We ran DFT (PBEsol) on Al3NiSc2 (P-3m1) and found that its transverse speed of sound in a polycrystal is 3.040 km/s and its elastic Debye temperature is 400.6 K.
When Co2NiGe2 (P3m1) is calculated with PET-OMat-S (machine-learned potential), the elastic constant C44 is 49.16 GPa.
We ran DFT (PBE) on the (11-20) surface plane of PtAs2 (P-3m1) (9.0 Å thick film) and found that its surface energy is 0.7 J/m².
We ran DFT (r2SCAN) on Nb2Hf4TiTaSi8 (Cmmm) and found that its density of states within about 0.4 eV of the Fermi level is 0.466 states/eV per atom.
We ran DFT (PBEsol) on ZnSiN2 (P3m1) and found that its mean electron effective mass is 0.22 electron masses.
When the (110) surface plane of ordered Mg0.5Zn0.5O (P4/mmm) (6.4 Å thick film) is calculated with PBE+D3, the electron affinity is 3.4 eV.
We ran rigid-ion Morse (force field) on the (0001) surface plane of quartz-type GeO2 (5.7 Å thick film) and found that its surface energy is 2.3 J/m².
When the (100) surface plane of Zn2MnCa (P4/nmm) (4.0 Å thick film) is calculated with DFT (LDA) (remark: doubtful: it includes the strain energy of another functional's geometry), the surface energy is 1.2 J/m².
We ran r²SCAN+rVV10 on the (11-20) surface plane of ordered In0.5Ga0.5As (P3m1) (10.4 Å thick film) and found that its electron affinity is 4.0 eV.
We ran PET-OMat-S (machine-learned potential) on the neutral Mg_i defect in Zn2Mg2S3Se (P3m1) (32-atom supercell, referenced to the pure elements) and found that its formation energy is 1.0 eV.
We ran DFT (PBEsol) on the (11-20) surface plane of Al2GaIn2P5 (R3m) (8.0 Å thick film) and found that its surface energy is 0.8 J/m².
We ran HSE06@PBE on Na4TeSeO6 (P3) and found that its calculated band gap is 4.8 eV.